Calculated properties

According to r²SCAN+rVV10, the reaction Ge-Ge + NH3 → Ge-NH2 + H-Ge of one molecule with one Ge-Ge bond in amorphous GeSe (at one 2.64 Å bond picked as typical, with the attacked Ge bonded to 2 Se and 1 Ge, and the leaving Ge to 2 Se and 2 Ge at angles of 109°, 111° and 131° to the bond, in the product) (remark: a learned potential made the glass; other bonds change too) has a Bader charge on the attacked Ge atom of 1.30 e, a Bader effective charge of the departing Ge atom of 0.53 e, a Bader charge of the molecule-derived N of -1.36 e and a QTAIM charge of the transferred H atom of -0.25 e.